Computed values

Formula	Symmetry	System	Method	Result
Li2Fe2PAs	P4mm	-	DFT-PBEsol	density of states N(E) averaged over approximately EF ± 0.2 eV 0.568 states/eV per atom
GeSc2Se2Te2	R3m	+3% biaxial strain in the (0001) plane, other dimensions held	rVV10	density of states N(E) averaged over approximately EF ± 0.2 eV 0.252 states/eV per atom; mean in-plane stress σ∥ (positive = tensile) 2.748 GPa